Formula; Case; Method; Remark; Result
amorphous In₂O₃; "O atom (of a hydroxyl; neighbours In at 2.19 Å (which has 6 O), In at 2.27 Å (6 O), In at 2.29 Å (5 O); H at 0.973 Å; 0.97 Å from the defect) at interstitial H (charge -1; as a hydroxyl; nearest metals In at 2.6 Å, In at 2.7 Å, In at 2.7 Å, In at 2.9 Å and In at 3.5 Å)"; HSE06 ΔSCF on r²SCAN geometries; "a learned potential made the glass; it may ionize in a larger cell; metals trap two of the electrons, and in HSE06 such forms are almost never as stable as charge +1; includes a lasting rearrangement of the glass; without the cell's charged background, about 0.2 eV higher per unit of positive charge"; E_B(O 1s) − ⟨E_B(O 1s, defect-free film)⟩ 1.95 eV
hydroxylated (0001) surface of hexagonal La₂O₃ with 10.0 OH groups per nm²; "surface O atom (bonded to H and 2 La, and to Zr of the adsorbate; level with the adsorbate-free surface's top heavy atom; one of 2 alike) beside the adsorbed product of the step O-Zr(C5H5)(NMe2)2* + H2O → O-Zr(C5H5)(NMe2)(OH)* + HNMe2 (earlier: ZrCp(NMe2)3 binds at O-H and loses NMe2 as HNMe2), coverage = 0.83/nm2"; HSE06 ΔSCF on r²SCAN+rVV10 geometries; "its lab check passed, but had no case like this; one of several forms of this termination; the surface is metastable, as it has a lower form; the substrate's O line converged slowly; the product may have lower forms; a little less sure, as it converged slowly"; ΔBE(O 1s) vs. the substrate peak 2.42 eV
α-aluminum(III) oxide; aluminum-site magnesium adjacent to aluminum-site gallium, charge -1, atom: O with 2 Al at 1.80 to 1.88 Å, 1 Mg at 1.95 Å and 1 Ga at 2.00 Å, 1.9 Å from the defect; r²SCAN ΔSCF; such values missed their lab check; "O 1s core-level shift (CLS) referenced to the ideal bulk crystal -1.00 eV; O 1s BE shift due to initial-state effects, relative to the perfect lattice -0.93 eV; screening contribution to the O 1s binding-energy shift with respect to the pristine crystal -0.07 eV"
amorphous Ga-Zn-O with Ga:Zn = 1:5; "O atom (neighbours Ga at 1.82 Å (which has 3 O), Ga at 1.88 Å (4 O), Zn at 2.05 Å (4 O); 2.54 Å from the defect) at an O vacancy holding one H (charge +1; as H on metal; the missing O was bonded to 1 Ga and 3 Zn; nearest metals Ga at 1.8 Å, Zn at 2.1 Å, Zn at 2.6 Å, Zn at 2.8 Å and Ga at 3.2 Å)"; LAK ΔSCF on r²SCAN geometries; "not checked against measurements; a learned potential made the glass; without the cell's charged background, about 0.2 eV higher per unit of positive charge"; E_B(O 1s) − ⟨E_B(O 1s, defect-free film)⟩ 0.62 eV
amorphous In-Ga-Zn-O (In:Ga:Zn = 3:2:1); "O atom (neighbours Zn at 1.98 Å (which has 4 O), In at 2.11 Å (5 O), In at 2.24 Å (5 O), In at 2.26 Å (5 O); 2.55 Å from the defect) at an O vacancy holding one H (charge -1; as H on metal; the missing O was bonded to 1 In, 1 Ga and 2 Zn; nearest metals Ga at 1.8 Å, Zn at 2.1 Å, In at 2.4 Å, Zn at 2.7 Å and Ga at 3.2 Å)"; HSE06 ΔSCF on r²SCAN geometries; "not checked against measurements; a learned potential made the glass; it may ionize in a larger cell; metals trap two of the electrons, and in HSE06 such forms are almost never as stable as charge +1; without the cell's charged background, about 0.2 eV higher per unit of positive charge"; E_B(O 1s) − ⟨E_B(O 1s, defect-free film)⟩ 0.06 eV
amorphous In-Ga-Zn-O (In:Ga:Zn = 1:3:6); "O atom (of a hydroxyl; neighbours Ga at 1.93 Å (which has 4 O), Ga at 1.98 Å (4 O); H at 0.975 Å; 0.98 Å from the defect) at interstitial H (charge +1; as a hydroxyl; nearest metals Ga at 2.4 Å, Ga at 2.5 Å, Zn at 2.8 Å, In at 3.4 Å and Zn at 3.5 Å)"; HSE06 ΔSCF on r²SCAN geometries; "a learned potential made the glass; without the cell's charged background, about 0.2 eV higher per unit of positive charge"; E_B(O 1s) − ⟨E_B(O 1s, defect-free film)⟩ 2.64 eV
o-HfO₂(100)/a-SiO₂ heterostructure; "O atom (bonded to 1 H at 0.96 Å, 1 Si at 1.67 Å and 1 Hf at 2.30 Å; bonded to the added H; 0.9 Å into the amorphous SiO2 from the interface) at interstitial H (charge +1; 1.4 Å into the amorphous SiO2 from the interface) in a stack"; HSE06 ΔSCF; "atoms' shifts narrowly missed their lab check; one small model of the interface; includes this model's interface dipole"; ΔE_B(O 1s) relative to the mean defect-free o-HfO₂ line 3.03 eV
amorphous In-Zn-O with In:Zn = 2:1; O atom (of those within 4 Å) whose 1s level changes most at an O vacancy (charge +2); LAK ΔSCF on r²SCAN geometries; "not checked against measurements; a learned potential made the glass; without the cell's charged background, about 0.2 eV higher per unit of positive charge; some sites aren't minima in HSE06; some sites include a lasting rearrangement of the glass"; "O 1s core-level binding energy shift relative to the O average in the defect-free film, averaged over the 9 sites bonded to 3 In and 1 Zn 0.34 eV; O 1s XPS binding-energy shift from the element's average in the defect-free film (mean over the 12 sites 4-fold coordinated by In) 0.38 eV"
clean amorphous HfO₂ surface; "O atom (in C2H3O2; bonded to C; accepting an H bond from O) of reacted acetic acid (split into C2H3O2 (on Hf) and H (on O)), coverage = 0.84/nm2"; r²SCAN ΔSCF on r²SCAN+rVV10 geometries; "not checked against measurements; one small patch, and a learned potential made the glass; other products may be lower"; "chemical shift ΔE_b of the oxygen 1s binding energy relative to oxygen bonded to carbon in AcOH vapour -1.23 eV; O 1s CLS in the initial-state approximation, relative to O bonded to C in isolated AcOH molecules 0.33 eV; core-hole screening part of the O 1s CLS relative to O bonded to C in an isolated AcOH molecule -1.56 eV"
amorphous In-Ga-O with In:Ga = 1:2; O atom (neighbours Ga at 1.88 Å (which has 5 O), Ga at 1.92 Å (5 O), In at 2.06 Å (5 O)), undefected host, quenched structure no. 8; LAK ΔSCF on r²SCAN geometries; "not checked against measurements; a learned potential made the glass"; E_B(O 1s) − ⟨E_B(O 1s, defect-free film)⟩ -0.19 eV